Simulation summary

[harmonic transition-state theory on r2SCAN+rVV10//rev-vdW-DF2] MoO2Cl2* + Al* → MoO2Cl* + AlCl* on Mo(110) (14.3 Al/nm² precoverage), simulation cell of 1.12 nm² in the surface plane (remark: the same calculation in rev-vdW-DF2 missed its lab check on clean surfaces' barriers; it may split as it lands; the barrier may be too low, as DFT didn't follow the whole path; may be too fast, as any rise to the separated fragments isn't counted): log₁₀(k_1/s⁻¹), forward step, per site with θ = 1 for each adsorbed reactant, T = 200 °C = -0.1, log₁₀(k_1/s⁻¹), forward step, per site with θ = 1 for each adsorbed reactant, T = 300 °C = 2.2, log₁₀(k_1/s⁻¹), forward step, per site with θ = 1 for each adsorbed reactant, T = 400 °C = 3.7